Computed values

Q: What does r2SCAN+rVV10 give for substitutional Pb on the In site (Pb(In)) in Zr2AgIn (I4/mmm) (on 1 of 8 sublattice sites)?
A: The density of electronic states g(E) within roughly 0.4 eV on either side of the Fermi level is 0.893 states/eV per atom.

Q: What does HSE06 hybrid DFT give for Y7Rh3 (P6_3mc)?
A: The density of electronic states g(E) within roughly 0.4 eV on either side of the Fermi level is 0.848 states/eV per atom.

Task: estimate the DFT (PBEsol) result for Ca5Pd2Ge (Fmmm).
Answer: density of electronic states g(E) within roughly 0.4 eV on either side of the Fermi level 0.530 states/eV per atom

Q: What does HSE06 hybrid DFT give for a neutral In vacancy (V(In)) (next to 1 Ga, 7 In and 5 Mg) in Mg6In8Ga (R-3) (calculated in a cell of 30 atoms)?
A: The density of electronic states g(E) within roughly 0.4 eV on either side of the Fermi level is 0.362 states/eV per atom.

Q: What does OFR2 give for Ru5PdGa5Pb (C2) (dopants on nearby sites)?
A: The density of electronic states g(E) within roughly 0.4 eV on either side of the Fermi level is 0.501 states/eV per atom.

Task: estimate the DFT (PBEsol) result for a neutral Pt-on-Zr antisite defect (Pt(Zr)) (4-fold site) in Zr6PtGe2 (P31m) (calculated in a cell of 27 atoms).
Answer: density of electronic states g(E) within roughly 0.4 eV on either side of the Fermi level 0.863 states/eV per atom

Q: What does DFT (PBEsol) give for a neutral vanadium vacancy (Vac(V)) (site 1 of 2) in Ta4V2C3 (P3m1) (calculated in a cell of 36 atoms)?
A: The density of electronic states g(E) within roughly 0.4 eV on either side of the Fermi level is 0.498 states/eV per atom.

Q: What does optB88-vdW give for a neutral Se vacancy (V(Se)) (next to 2 Hf and 1 Zr) in HfZr2TaSe8 (P2/m) (calculated in a cell of 24 atoms)?
A: The density of electronic states g(E) within roughly 0.4 eV on either side of the Fermi level is 0.504 states/eV per atom.

Task: estimate the TM result for substitutional Sn on the Bi site (Sn(Bi)) in La3CoBi (I4/mcm) (on 1 of 6 sublattice sites).
Answer: density of electronic states g(E) within roughly 0.4 eV on either side of the Fermi level 0.695 states/eV per atom

Q: What does DFT (PBEsol) give for substitutional Zn on the Co site (Zn(Co)) in LaIrCoSi2 (I-4m2) (on 1 of 5 sublattice sites)?
A: The density of electronic states g(E) within roughly 0.4 eV on either side of the Fermi level is 0.586 states/eV per atom.

Q: What does v2-sregTM give for Hf3Zr3Ti2N8 (Cm)?
A: The density of electronic states g(E) within roughly 0.4 eV on either side of the Fermi level is 0.368 states/eV per atom.

Q: What does r2SCAN meta-GGA give for DyFe4Si2 (P4_2/mnm)?
A: The density of electronic states g(E) within roughly 0.4 eV on either side of the Fermi level is 0.906 states/eV per atom, the spin polarization ratio near the Fermi energy is -34.35 % and the maximum site-projected spin moment is 4.736 μ_B.